First-principles data

CdZn4Te5 (space group No. 156) | r2SCAN+rVV10 | ECS flatness 1
ZrMo2O8 (space group No. 12) | G0W0@r2SCAN (with r2SCAN's spin-orbit coupling added) | calculated direct bandgap Eg,dir (G0W0 with SOC) 4.99 eV | calculated G0W0+SOC direct–fundamental gap difference 0.14 eV
ZrSe2 (space group Fd-3m), (100) surface | r2SCAN meta-GGA | ΔE_ads of undissociated H2 at the r²SCAN level -0.18 eV
CdAl4P4Se(010) surface (space group No. 8) | r2SCAN+rVV10 | ionization potential (IP) 5.88 eV
Ti2VO4 (space group No. 12) | r2SCAN+U | average volume per atom 11.6 Å^3/atom
Sc2Hf2N3 (space group No. 12) | r2SCAN+rVV10 | magnetization M 0.00 Bohr magnetons per atom
BeCN2 (space group No. 119), antimony in an interstitial position | r2SCAN, against HSE06's band edges | donor ionization energy ΔED from the conduction band edge 2.55 eV | energy of the defect's acceptor level (E_VBM = 0) 2.78 eV | depth of the defect's deepest level from the nearer band edge 2.46 eV
Ag2CdZn3Ga2S8 (space group P1), neutral Ag vacancy | r2SCAN meta-GGA | vacancy-induced change in total magnetic moment 0.00 Bohr magnetons
Ag2HgGeSe4 (space group No. 31), neutral selenium vacancy, Se-rich growth conditions | r2SCAN+rVV10 | ΔEf 1.41 eV
Ti3Cu2O(110) surface (space group No. 213) | r2SCAN meta-GGA | specific surface energy 2.01 J m-2
PrPdHg5 (space group No. 123) | r2SCAN meta-GGA | E_form -0.37 eV/atom
HfZn (space group No. 63) | r2SCAN meta-GGA | D_calc 11.18 g/cm^3 | E_compound − E_competing phases 26 meV atom⁻¹ | E_coh 4.14 eV/atom | DOS at EF 0.77 per eV per atom
Cu2ZnSnTe2Se2 (space group No. 5) | HSE06 with spin-orbit coupling where it matters, averaged at 300 K, over all directions | direction-averaged hole mass from HSE06 0.55 m₀
Mg5SeS4 (space group No. 166) | HSE06 hybrid DFT | calculated band gap Eg 2.92 eV
PbTb2Te4 (space group No. 10) | r2SCAN+rVV10 | E_form -1.31 eV/atom
Sc5Se4 (space group No. 87), spin-unpolarized | r2SCAN+rVV10 | D_calc 4.68 g/cm^3 | E_coh 5.12 eV/atom | DOS at EF 0.66 per eV per atom